Benchmark for PuAsTe (P4/nmm)

Lattice constant c. Experiment gives 9.067 Å (ZrSiS type). Calculations give 8.656 Å with DFT (PBEsol).

Lattice constant a. Measurements give 4.266 Å (ZrSiS type). Calculations give 4.07 Å with DFT (PBEsol).